DFT results

| compound | symmetry | system | functional | result |
|---|---|---|---|---|
| AgIn₃Sb₂Te₂ | P4̄m2, tetragonal | Br at an interstitial site | the study of a defect (r2SCAN+rVV10, against HSE06's band edges) | defect formation energy for a midgap Fermi level, minimized over the allowed atomic chemical potentials 2.27 eV; midgap interstitial formation energy E_form relative to the elemental phase 0.99 eV |
| Sr2Al2O5 | Ima2 | Ge on Al's site | the study of a defect (r2SCAN, against HSE06's band edges) | defect formation energy for a midgap Fermi level, minimized over the allowed atomic chemical potentials 0.71 eV |
| RbSmS₂ | R3̄m, rhombohedral | P-on-S substitution | the study of a defect (r2SCAN+rVV10, against HSE06's band edges) | defect formation energy for a midgap Fermi level, minimized over the allowed atomic chemical potentials 1.40 eV |
| HgZn₃Te₄ | Pmn2₁, orthorhombic | Bi-on-Te substitution | the study of a defect (r2SCAN+rVV10, against HSE06's band edges) | defect formation energy for a midgap Fermi level, minimized over the allowed atomic chemical potentials 1.44 eV; defect formation energy E_f (most stable site, E_F at mid-gap, growth conditions favoring the defect) 1.44 eV |
| Y2Mo3O12 | Pba2 | Sr on Y's site | the study of a defect (r2SCAN, against HSE06's band edges, with one trapped carrier's self-interaction removed) | defect formation energy for a midgap Fermi level, minimized over the allowed atomic chemical potentials 1.23 eV |
| scheelite-type YVO4 | I41/a | Zn on Y's site | the study of a defect (r2SCAN, against HSE06's band edges) | defect formation energy for a midgap Fermi level, minimized over the allowed atomic chemical potentials 1.55 eV |
| wurtzite indium monoarsenide | - | Hg-on-In substitution | the study of a defect (r2SCAN, against HSE06's band edges) | defect formation energy for a midgap Fermi level, minimized over the allowed atomic chemical potentials 0.83 eV |
| Ba₃Mo₂O₉ | R3̄c, rhombohedral | Zr-on-Mo substitution | the study of a defect (r2SCAN, against HSE06's band edges) | defect formation energy for a midgap Fermi level, minimized over the allowed atomic chemical potentials 2.23 eV |
| InAlP2 | P-4m2 | interstitial Fe | the study of a defect (r2SCAN, against HSE06's band edges) | defect formation energy for a midgap Fermi level, minimized over the allowed atomic chemical potentials 2.34 eV; midgap interstitial formation energy E_form relative to the elemental phase 2.20 eV |
| zinc-blende CdSe | F-43m | interstitial Ca | the study of a defect (r2SCAN, against HSE06's band edges) | defect formation energy for a midgap Fermi level, minimized over the allowed atomic chemical potentials 0.64 eV; midgap interstitial formation energy E_form relative to the elemental phase -2.48 eV |
| ZrSn2O6 | P-31m | interstitial Mg | the study of a defect (r2SCAN, against HSE06's band edges, with one trapped carrier's self-interaction removed) | defect formation energy for a midgap Fermi level, minimized over the allowed atomic chemical potentials -0.92 eV; midgap interstitial formation energy E_form relative to the elemental phase -4.10 eV |
| Sc3IrO6 | R-3 | Li on Sc's site | the study of a defect (r2SCAN, against HSE06's band edges) | defect formation energy for a midgap Fermi level, minimized over the allowed atomic chemical potentials -1.26 eV; defect formation energy E_f (most stable site, E_F at mid-gap, growth conditions favoring the defect) -1.26 eV |
| lead disulfide (PbS₂) | I4/mcm, tetragonal | Zn at an interstitial site | the study of a defect (r2SCAN, against HSE06's band edges) | defect formation energy for a midgap Fermi level, minimized over the allowed atomic chemical potentials 2.40 eV; midgap interstitial formation energy E_form relative to the elemental phase 0.44 eV |
| BiSb₃Te₆ | R3̄m, rhombohedral | H at an interstitial site | the study of a defect (r2SCAN+rVV10, against HSE06's band edges) | defect formation energy for a midgap Fermi level, minimized over the allowed atomic chemical potentials 1.68 eV |
| Zn₄Te₃Se | P4̄3m, cubic | Na at an interstitial site | the study of a defect (r2SCAN+rVV10, against HSE06's band edges) | defect formation energy for a midgap Fermi level, minimized over the allowed atomic chemical potentials 0.66 eV; midgap interstitial formation energy E_form relative to the elemental phase -0.47 eV |
| PdSiSe3 | C2/m | interstitial O | the study of a defect (r2SCAN+rVV10, against HSE06's band edges) | defect formation energy for a midgap Fermi level, minimized over the allowed atomic chemical potentials 2.76 eV; midgap interstitial formation energy E_form relative to the elemental phase -1.27 eV |
| tetragonal strontium hafnium oxide | - | Fe at an interstitial site | the study of a defect (r2SCAN, against HSE06's band edges) | defect formation energy for a midgap Fermi level, minimized over the allowed atomic chemical potentials 3.26 eV; midgap interstitial formation energy E_form relative to the elemental phase 3.26 eV |
| AgZn3GaS5 | P1 | Co on Ga's site | the study of a defect (r2SCAN, against HSE06's band edges) | defect formation energy for a midgap Fermi level, minimized over the allowed atomic chemical potentials 0.35 eV |
| K2SnSe2 | P21/c | P on Se's site | the study of a defect (r2SCAN+rVV10, against HSE06's band edges, with one trapped carrier's self-interaction removed) | defect formation energy for a midgap Fermi level, minimized over the allowed atomic chemical potentials 0.46 eV; defect formation energy E_f (most stable site, E_F at mid-gap, growth conditions favoring the defect) 0.46 eV |
| Ga₃SiCN₃ | Pm, monoclinic | Bi-on-Si substitution | the study of a defect (r2SCAN, against HSE06's band edges) | defect formation energy for a midgap Fermi level, minimized over the allowed atomic chemical potentials 5.05 eV |
| AgCuIn₂Te₂Se₂ | C2, monoclinic | S at an interstitial site | the study of a defect (r2SCAN+rVV10, against HSE06's band edges) | defect formation energy for a midgap Fermi level, minimized over the allowed atomic chemical potentials 1.51 eV; midgap interstitial formation energy E_form relative to the elemental phase 0.97 eV |
| In4As3P | Pmm2 | interstitial Ar | the study of a defect (r2SCAN+rVV10, against HSE06's band edges) | defect formation energy for a midgap Fermi level, minimized over the allowed atomic chemical potentials 3.15 eV; midgap interstitial formation energy E_form relative to the elemental phase 3.15 eV |
| zinc-blende boron monophosphide | - | Si-on-P substitution | the study of a defect (r2SCAN, against HSE06's band edges) | defect formation energy for a midgap Fermi level, minimized over the allowed atomic chemical potentials 0.77 eV |
| beryllium diphosphide (BeP₂) | C2/c, monoclinic | Sb-on-P substitution | the study of a defect (r2SCAN, against HSE06's band edges) | defect formation energy for a midgap Fermi level, minimized over the allowed atomic chemical potentials 0.63 eV |
| moganite (silicon(IV) oxide) | - | Bi-on-Si substitution | the study of a defect (r2SCAN, against HSE06's band edges, with one trapped carrier's self-interaction removed) | defect formation energy for a midgap Fermi level, minimized over the allowed atomic chemical potentials 3.00 eV |
| chalcopyrite MgSnP₂ | - | Li-on-Mg substitution | the study of a defect (r2SCAN, against HSE06's band edges) | defect formation energy for a midgap Fermi level, minimized over the allowed atomic chemical potentials 0.76 eV |
| Cu₄Sn₇S₁₆ | R3m, rhombohedral | Al at an interstitial site | the study of a defect (r2SCAN, against HSE06's band edges) | defect formation energy for a midgap Fermi level, minimized over the allowed atomic chemical potentials 1.05 eV; midgap interstitial formation energy E_form relative to the elemental phase -1.54 eV |
| GaGe₂Sb | I4̄2d, tetragonal | Ni at an interstitial site | the study of a defect (r2SCAN+rVV10, against HSE06's band edges) | defect formation energy for a midgap Fermi level, minimized over the allowed atomic chemical potentials 1.79 eV; midgap interstitial formation energy E_form relative to the elemental phase 1.22 eV |
| magnesium dimolybdate (MgMo₂O₇) | P2₁/c, monoclinic | missing O atom | the study of a defect (r2SCAN, against HSE06's band edges) | defect formation energy for a midgap Fermi level, minimized over the allowed atomic chemical potentials 1.40 eV |
| tetraarsenic trisulfide (As₄S₃) | Pnma, orthorhombic | Mg at an interstitial site | the study of a defect (r2SCAN+rVV10, against HSE06's band edges) | defect formation energy for a midgap Fermi level, minimized over the allowed atomic chemical potentials 2.41 eV; midgap interstitial formation energy E_form relative to the elemental phase -0.66 eV |
| Zn₃BeS₄ | R3m, rhombohedral | Li at an interstitial site | the study of a defect (r2SCAN, against HSE06's band edges) | defect formation energy for a midgap Fermi level, minimized over the allowed atomic chemical potentials 0.84 eV; midgap interstitial formation energy E_form relative to the elemental phase -0.44 eV |
| CuIn₂AsS₂ | I4̄m2, tetragonal | H at an interstitial site | the study of a defect (r2SCAN, against HSE06's band edges) | defect formation energy for a midgap Fermi level, minimized over the allowed atomic chemical potentials 1.05 eV |